Calculated properties

RS-DDH gives a Na atom occupying a Ca lattice site (NaCa) in monocalcium gallate in Fd-3m, #227 (1-in-4 replacement) a calculated maximum bandgap in the neighbourhood of the Fermi energy of 3.661 eV, a calculated E_LUMO − E_HOMO of 0.000 eV, a net spin magnetization integrated over the cell of 1 μB and a largest on-site spin moment of 0.249 μB.
HSE06 gives NNbRu in P4/nmm, #129 a bulk elastic modulus of 316 GPa.
r²SCAN predicts that a Bi atom occupying a S lattice site (BiS) (site 2 of 6) in NbS3SeW in P3m1, #156 (1-in-24 replacement) (remark: doubtful: the cell may not be fully relaxed) has a density of states within about 0.4 eV of the Fermi energy of 0.439 states/eV per atom.
r²SCAN gives Cd2HgS5TeZn3 in P1, #1 an effective mass of electrons of 0.15 m0.